Within hybrid DFT (HSE06), a defect pair of an O interstitial and an Al atom occupying a Zn lattice site in indium gallium zinc oxide (InGaZnO₄) [P2/m] (chemically ordered cations, lowest-energy relaxed structure in each charge state) (remark: it may have changed its form; not checked against measurements) is found to have a strain-induced shift in formation energy for charge state q = -1 with EF at the valence band maximum, uniaxial stress along [100], ε = +1% of -84 meV.